Computed values

| formula | space group | system | functional | remark | result |
|---|---|---|---|---|---|
| reaction cod* → cyclo[CCH2CH2CHCHCH2CH2CH]* + H* on Al/Cu-terminated θ-CuAl2(101) | - | cod: 1,5-cyclooctadiene | optB88-vdW//rev-vdW-DF2 | the same calculation in rev-vdW-DF2 missed its lab check | activation energy from the adsorbed reactant 1.13 eV; transition-state energy relative to the gas-phase reactant 0.36 eV |
| surface reaction N2O_ads → NO_ads + N_ads on Mo(110) with 1.7 × 10¹⁴ cm⁻² of preadsorbed C6H6 | - | simulation cell of 1.75 nm² in the surface plane | harmonic transition-state theory on r²SCAN+rVV10//rev-vdW-DF2 | the same calculation in rev-vdW-DF2 missed its lab check on clean surfaces' barriers; the barrier may be too high, as the path starts above the reactants' lowest state; the layer rearranges into a higher form than its reference, and a lower one may exist; a lower path, on which other bonds change too, may exist | common logarithm of the rate constant of the back reaction in s⁻¹ per site, at 300 °C and unit coverages -15.1; log10 of the reactive sticking coefficient at 300 °C, neglecting site blocking by the layer 0.0 |
| neutral Al–N bond hydrolysis in AlF2(H2O)–NHAl(OH)2(H2O) (AlN cluster model) in water | - | hydrolyzed in pure water, 3 more waters included explicitly | PBE0-D3(BJ)/SMD//B3LYP-D4 | this method missed its lab check; the metal has fewer neighbors than in many solids, so may react far more easily than its film; the metal may hold too few waters; ωB97M-V's barriers on metals are below measured ones; forms with a further bridge, which can be much lower, were left out | ΔG‡(25 °C, largest rise from reactants or any earlier minimum) 48.9 kJ mol⁻¹; log10 of the pseudo-first-order Eyring rate constant per bond in s⁻¹ at 25 °C in pure water 4.2 |
| adsorbate-free β-Si3N4(0001) | - | N atom (in C11H22HfN3; bonded to 2 C and Hf) of reacted HfCp(NMe2)3 (split into C11H22HfN3 (on N and Si) and H (on N)), coverage 0.67 × 10¹⁴ cm⁻² | HSE06 ΔSCF on r²SCAN+rVV10 geometries | its lab check passed, but had no case like this; the surface is metastable, as it has a lower form; other products may be lower | N 1s binding energy (referenced to the vacuum level of the adsorbate-free surface, calibrated to one measured line) 403.93 eV; ΔBE(N 1s) vs. the substrate peak 1.27 eV |
| amorphous In-Ga-Zn oxide (In:Ga:Zn = 2:1:2) | - | In atom (bonded to 4 O; to 5 O without the defect; 2.46 Å from the defect) at an O vacancy with one H 2.2 Å away (charge -1; as H on metal; the missing O was bonded to 3 In and 1 Ga; the metals nearest to the vacant site are Ga at 1.6 Å, In at 2.2 Å, In at 2.5 Å, In at 2.5 Å and Ga at 3.4 Å) | LAK on r²SCAN geometries | such values missed their lab check, which had only other elements; a learned potential made the glass; it may ionize in a larger cell; metals trap two of the electrons, and in HSE06 such forms are almost never as stable as charge +1 | C_Q(¹¹⁵In) -241 MHz |
| 4H-SiC | - | Fe-for-Si substitution, h configuration on the Si sublattice, M(q = +1) = 3 μ_B, M(q = 0) = 4 μ_B | HISS | the spin is unsure; from an extrapolated curve; such barriers missed their lab check, and real ones can be far lower | classical activation energy for hole capture at charge 0, from the CC diagram 0.05 eV |
| Cl2 adsorbed on θ-TaN(0001), with a full layer of NH in the places of the next N | - | coverage 1.12 per nm², intact | r²SCAN+rVV10 | an idealized termination; at best metastable, as a reacted form is lower in r2SCAN+rVV10 | adsorbate charge state from Bader charge analysis (net charge, electron gain negative) -0.41 e; ΔΦ_ads 2.14 eV |
| isolated neutral Os–Tl diatomic system | - | lowest electronic state found, relative to the separated-atom limit | scalar-relativistic CCSD(T) | not checked against measurements; lacks spin-orbit coupling, which matters here; less sure, as one determinant describes the pair poorly | interaction potential at an internuclear distance of 1.6 Å 27.40 eV; interaction potential at an internuclear distance of 1.8 Å 11.03 eV; interaction potential at an internuclear distance of 2.2 Å -0.054 eV |
| hydroxylated bixbyite In2O3(111), with 3.4 bridging OH per nm² | - | surface In atom (bonded to 5 O, and to F of the adsorbate; 1.7 Å below the adsorbate-free surface's top heavy atom) beside reacted HF (split into F (on In) and H (on O)), coverage 0.56 per nm² | r²SCAN+rVV10 | other products may be lower | shortest In–O bond 2.08 Å; In-O bond length (max) 2.34 Å; In(surface)-F(adsorbate) bond distance 2.06 Å |
| zinc-blende GaP | F-43m | Te on P's site next to interstitial H, in its lowest form at each charge | DD-r²SCAN | not checked against measurements | isotropic elastic dipole in charge state 0 (positive for lattice expansion) 10.2 eV |
| amorphous In-Zn-O with In:Zn = 1:3 | - | O atom (neighbours Zn at 1.90 Å (which has 4 O), Zn at 1.92 Å (4 O), Zn at 2.01 Å (4 O), Zn at 2.06 Å (5 O)), melt-quench model no. 5, without defects, 1 eV smearing, energy calibration from the experimental ZnO peak position | r²SCAN with a full core hole | such values missed their lab check; a learned potential made the glass | oxygen K-edge XAS onset (0.25 Mb cross-section threshold) 532.03 eV; centroid energy of the O K-edge absorption spectrum between 528 and 548 eV 538.96 eV; O K-edge XAS peak position (1st of 3 peaks) 534.4 eV; O K-edge absorption peak energy (2nd of 3 peaks) 542.1 eV; energy position of peak 3 of 3 in the O K-edge absorption spectrum 544.6 eV |
| wet-etch step in which H3PO4 in water breaks the Ge-O bond of the GeO2 cluster model GeCl(OH)2-OGeH3 | - | 3 extra explicit H2O, [etchant] = 1 M, associative pathway | ωB97M-V/SMD//B3LYP-D4 | this method missed its lab check | electronic energy of the post-reactive complex measured from the reactants at infinite separation -45.9 kJ mol⁻¹ |
| tetragonal (P42/nmc) HfO2 supercell with 12.5 La atoms per 100 cation sites and 3.12 compensating vacancies per 100 O sites, with the dopants filling consecutive cation planes stacked along [001] of the polar phase | - | unstrained Hf28La4O62 supercell | HSE06 | not checked against measurements; the tetragonal cell is distorted, and is tetragonal only on average | calculated band gap (counting any defect levels) 5.86 eV |
| diamond cubic Si | Fd-3m | S on Si's site next to interstitial F, net spin 0 μB at charge +1 and 1 μB at charge 0 | DD-r²SCAN | it has rearranged away from the named sites; such values missed their lab check | photon energy of vertical emission on electron capture at charge +1, if radiative 0.10 eV; vertical excitation energy from the defect level to the CBM, initial charge state 0 0.14 eV; vertical transition energy for radiative hole capture, initial charge state 0 1.01 eV; vertical absorption energy for exciting a valence band electron to the defect at charge +1 1.04 eV |
| zinc-blende BN | - | Cu-for-B substitution, charge -1, spin 1/2, about Cs symmetry, nucleus: Cu with 4 N at 1.81 to 1.82 Å, part of the defect and with the most spin | r²SCAN on HSE06 geometries | transition-metal guests' couplings missed their lab check; the orbital term is left out, and may be large | ⁶³Cu anisotropic hyperfine constant b (A∥ = a + 2b) -129 MHz |
| orthorhombic Sb2Se3 | Pnma, orthorhombic | interstitial Pt | DD-RSH-CAM | a lower state may be missing; spin-orbit coupling matters here, and is left out; less sure for a partly filled d or f shell; this method missed its lab check | transition level ε(4+/0) measured from the VBM 0.49 eV; transition level ε(4+/0) measured down from the CBM 0.88 eV; transition level ε(0/2−) measured from the VBM 1.00 eV; transition level ε(0/2−) measured down from the CBM 0.37 eV |